Computed values

| Formula | System | Method | Remark | Result |
|---|---|---|---|---|
| reaction Ru(CH3)Cp(CO)2* → Ru(CH3)(CO)2* + (Cp)* on Ru(0001) | - | harmonic transition-state theory on rev-vdW-DF2 | this method missed its lab check on barriers; a ligand is bound by another atom than usual; it probably has a faster way to split; DFT didn't follow the whole path | log₁₀(k_−1/s⁻¹), reverse step, per site with θ = 1 for each reacting adsorbate, T = 300 °C -3.2 |
| reaction Ir(MeCp)(cod)* → Ir(cyclo[C(CH2)CHCHCHCH])(cod)* + H* on Ir(100) | cod: 1,5-cyclooctadiene | harmonic transition-state theory on optB88-vdW//rev-vdW-DF2 | the same calculation in rev-vdW-DF2 missed its lab check on barriers; an adsorbate's ring lies on the surface, and has nearly left its metal | log₁₀(k_−1/s⁻¹), reverse step, per site with θ = 1 for each reacting adsorbate, T = 300 °C -20.4 |
| RhCl(CO)* → RhCl* + CO* on Rh(211) with 5.6 CO/nm² preadsorbed | surface cell area 1.07 nm² | harmonic transition-state theory on RPBE//rev-vdW-DF2 | the saddle has no imaginary mode on a rigid slab; the saddle is mainly another motion than the bond's breaking | log₁₀(k_−1/s⁻¹), reverse step, per site with θ = 1 for each reacting adsorbate, T = 300 °C 10.7 |
| dissociation of adsorbed NiCl2 into adsorbed NiCl and Cl on Ni/Si-terminated NiSi(111) with 2.6 preadsorbed H atoms per nm² | surface cell area 1.16 nm² | harmonic transition-state theory on rev-vdW-DF2 | this method missed its lab check on clean surfaces' barriers; the layer rearranges into a higher form than its reference, and a lower one may exist | log₁₀(k_−1/s⁻¹), reverse step, per site with θ = 1 for each reacting adsorbate, T = 300 °C 6.1; log10 of the probability of reaction per impinging gas molecule at 300 °C, provided the layer does not block it 0.0 |
| Si(CH3)2(CHCH2)* → Si(CH3)(CHCH2)* + CH3* on the Al/Cu-terminated θ-CuAl2(101) surface | - | harmonic transition-state theory on r2SCAN+rVV10//rev-vdW-DF2 | the same calculation in rev-vdW-DF2 missed its lab check on barriers; the surface itself rearranges | log₁₀(k_−1/s⁻¹), reverse step, per site with θ = 1 for each reacting adsorbate, T = 300 °C 6.3 |
| the reaction AlH(CH3)2* → Al(CH3)2* + H* on Al/Ni-terminated NiAl(110) precovered with 7.5 CH3 per nm² | 0.94 nm² cell | harmonic transition-state theory on rev-vdW-DF2 | this method missed its lab check on clean surfaces' barriers; the layer rearranges into a higher form than its reference, and a lower one may exist; an adsorbed state may be short-lived; the layer rearranges into a lower form than its reference; the layer has a lower arrangement that the search missed; counts from the reactant's rearranged layer; the top may be too high, as its layer is in a higher form than the reactant's | log₁₀(k_−1/s⁻¹), reverse step, per site with θ = 1 for each reacting adsorbate, T = 300 °C 9.1 |
| dissociation of adsorbed HI into adsorbed H and I on Mo(110) with 8.9 preadsorbed Cl atoms per nm² | surface cell area 1.12 nm² | harmonic transition-state theory on RPBE//rev-vdW-DF2 | the layer rearranges into a higher form than its reference, and a lower one may exist; the barrier may be too low, as DFT didn't follow the whole path | log₁₀(k_−1/s⁻¹), reverse step, per site with θ = 1 for each reacting adsorbate, T = 300 °C 7.4; log10 of the probability of reaction per impinging gas molecule at 300 °C, provided the layer does not block it -12.2 |
| surface reaction Si2H6* → SiH3SiH2* + H* on silicon-terminated tetragonal MoSi2(112) precovered with 1.8 C6H6/nm² | surface cell area 1.65 nm² | harmonic transition-state theory on optB88-vdW//rev-vdW-DF2 | the same calculation in rev-vdW-DF2 missed its lab check on clean surfaces' barriers; an adsorbed state may be short-lived; DFT didn't follow the whole path | log₁₀(k_−1/s⁻¹), reverse step, per site with θ = 1 for each reacting adsorbate, T = 300 °C 2.8 |
| the reaction SiHCl3* → SiHCl2* + Cl* on Si-terminated Mo3Si(110) precovered with 8.9 Si per nm² | 1.35 nm² cell | harmonic transition-state theory on RPBE//rev-vdW-DF2 | - | log₁₀(k_−1/s⁻¹), reverse step, per site with θ = 1 for each reacting adsorbate, T = 300 °C -2.5; log10 of the reaction probability per gas-surface collision at 300 °C -14.0 |